crystal & symmetry & system & method & remark & result \\
\hline
MgMnAl4Te8 & P-4 & (110) surface & RPBE & - & E_ads(N) from RPBE 0.91 eV \\
(0001) C14 FeBe2 surface & P6_3/mmc & - & RPBE & - & E_ads(N) from RPBE -0.70 eV \\
(100) Nb2MoO3 surface & P4/mmm & - & RPBE & - & E_ads(N) from RPBE -1.54 eV \\
(101) LuZrCo2Si2 surface & P2_1/m & - & RPBE & - & E_ads(N) from RPBE -1.00 eV \\
(010) Lu7ZrNiCuGe6 surface & P-1 & - & RPBE & - & E_ads(N) from RPBE -0.81 eV \\
(221) Ta2TcB2 surface & Pnnm & - & RPBE & - & E_ads(N) from RPBE -1.99 eV \\
Ba12Ni2Bi5Te & Pm & (10-1) surface & RPBE & relaxed again to a volume 8% larger than its try's & E_ads(N) from RPBE -0.87 eV \\
YFeSi & Pnma & (101) surface & RPBE & - & E_ads(N) from RPBE -1.36 eV \\
Mg2Os3Si & P63/mmc & (0001) surface, slab: large & RPBE & - & E_ads(N) from RPBE -0.21 eV; E_ads(O) from RPBE -0.83 eV; ΔE_N* − ΔE_O* (RPBE) 0.62 eV \\
Ba32Ga12O & P-1 & (001) surface & RPBE & relaxed again to a volume 12% larger than its try's & E_ads(N) from RPBE -1.22 eV \\
K5Tl3O & Immm & - & RPBE & +1.76 eV on another face & E_ads(N) from RPBE 2.26 eV \\
(110) MgMnSc4Se8 surface & F-43m & - & RPBE & - & E_ads(N) from RPBE 1.24 eV \\
tetragonal Mo5Si3 & I4/mcm & - & RPBE & - & E_ads(N) from RPBE -1.55 eV \\
Y5SiTe4 & I4/m & (001) surface & RPBE & - & E_ads(N) from RPBE -0.87 eV \\
(201) Ba8Ga3 surface & C2/m & - & RPBE & relaxed again to a volume 12% larger than its try's & E_ads(N) from RPBE -1.15 eV \\
(100) Co2Ir5Ge surface & Amm2 & slab: large & RPBE & - & E_ads(N) from RPBE -0.75 eV; E_ads(O) from RPBE 0.07 eV; ΔE_N* − ΔE_O* (RPBE) -0.82 eV \\